{"formula": "orthorhombic Sn3Fe2Mn (110)", "sg": "#65", "xc": "r2SCAN meta-GGA", "E_vac − E_F [eV]": 4.33}
{"formula": "tetragonal Cu3Te2 (100)", "sg": "#99", "xc": "r2SCAN meta-GGA", "E_vac − E_F [eV]": 5.03}
{"formula": "tetragonal Ni5SiB (201)", "sg": "#125", "case": "spin-unpolarized", "xc": "r2SCAN meta-GGA", "E_vac − E_F [eV]": 4.98}
{"formula": "orthorhombic SnZr2Y (010)", "sg": "#63", "xc": "r2SCAN meta-GGA", "E_vac − E_F [eV]": 2.90}
{"formula": "orthorhombic CuGeAsTe (012)", "sg": "#24", "xc": "r²SCAN+rVV10", "E_vac − E_F [eV]": 4.97}
{"formula": "MoNiB2", "sg": "Pnma", "case": "(001) surface, no spin", "xc": "r2SCAN meta-GGA", "E_vac − E_F [eV]": 4.95}
{"formula": "monoclinic Nb2Hf2C3 (001)", "sg": "#12", "xc": "DFT (PBEsol)", "E_vac − E_F [eV]": 3.61}
{"formula": "orthorhombic Y3SiN2 (011)", "sg": "#59", "xc": "r²SCAN+rVV10", "E_vac − E_F [eV]": 2.71}
{"formula": "tetragonal Al4RhLu2Si2 (112)", "sg": "#139", "xc": "r2SCAN meta-GGA", "E_vac − E_F [eV]": 4.07}
{"formula": "ZrPt8", "sg": "I4/mmm", "case": "(110) surface", "xc": "r2SCAN meta-GGA", "E_vac − E_F [eV]": 5.39}
{"formula": "Pd5Ge2", "sg": "C2/c", "case": "(110) surface", "xc": "RPBE", "E_vac − E_F [eV]": 4.45}
{"formula": "Mn2Co3Ga", "sg": "Cmmm", "case": "(110) surface", "xc": "r2SCAN meta-GGA", "E_vac − E_F [eV]": 4.10}